Calculated properties

formula; space group; case; theory; ionization potential [eV]
MoO2Br2; Cc; sheet, 2 layers; DFT (LDA); 6.81
w-InN (11-20) surface; -; 9.0 Å film; DFT (r2SCAN); 5.44
In3PAsSb (11-20) surface; P3m1; 4.4 Å film; HSE03; 5.36
SnSb2Te4; R-3m; 2D sheet, 2 layers; hybrid DFT (HSE06); 4.91